compound & symmetry & functional & remark & calculated band-gap energy [eV] \\
\hline
SnSbBS$_4$ & P2$_1$ & GW (G₀W₀@r2SCAN) & - & 2.6 \\
PbFePuO$_5$ & C2/c & r2SCAN+U & - & 1.2 \\
ZnCoCm2O6 & R-3 & HSE06 hybrid DFT & - & 2.7 \\
SrCd2F6 & P-31m & r2SCAN meta-GGA & - & 4.8 \\
MnIrPd$_6$ & Fm$\bar{3}$m & r2SCAN meta-GGA & - & 0.0 \\
La$_2$Cu$_4$Ge$_3$Si & P$\bar{4}$m2 & HSE06 hybrid DFT & - & 0.0 \\
CuInSb2S5 & Cmc21 & HSE06 hybrid DFT & - & 1.4 \\
Ce$_3$Pm$_4$SmN$_8$ & R$\bar{3}$m & HSE06 hybrid DFT & 4f levels left out & 0.0 \\
CaGa$_2$MoO$_6$ & C2/c & HSE06 hybrid DFT & - & 1.9 \\
Cu$_6$CoGeS$_8$ & F$\bar{4}$3m & HSE06 hybrid DFT & - & 0.0 \\
Sr$_2$CaCu$_2$O$_4$Cl$_2$ & I4/mmm & r2SCAN+U & - & 1.0 \\
TaNiZn & Pmma & r2SCAN meta-GGA & - & 0.0 \\